First-principles data

| formula | space group | method | γ (r2SCAN) [mJ/(mol K²)] |
|---|---|---|---|
| Ti2V2C3 | C2/m | r2SCAN with the coupling to phonons | 8.18 |